Computed values

Task: estimate the PET-OMAD-S (machine-learned potential) result for rhombohedral Zn$_2$Hg$_5$Se$_3$Te$_4$ in R3m, No. 160.
Answer: formation energy -0.23 eV atom⁻¹

Q: What does DFT-LDA give for monoclinic Zn$_2$Cu$_2$AgAu$_2$ in C2/m, No. 12 (remark: doubtful: it includes the strain energy of another functional's geometry)?
A: The formation energy is -0.11 eV atom⁻¹.

Task: estimate the SevenNet-0 (machine-learned potential) result for ScPt2Ga7 in I4/mmm (remark: without LO-TO splitting).
Answer: ω$_{max}$(Γ) 185 cm^-1

Q: What does EAM (force field) give for ZrTa4Mo in Amm2 (+3% biaxial strain in the (010) plane)?
A: The atomic volume is 18.6 Å^3/atom.